Computed values

Compound & Space group & Method & Energy of mixing from CoPS and CoAsS in the Pmn21 structure [meV/atom] \\
\hline
monoclinic Co$_2$AsPS$_2$ & Pm & PET-OMat-S (machine-learned potential) & 11.73 \\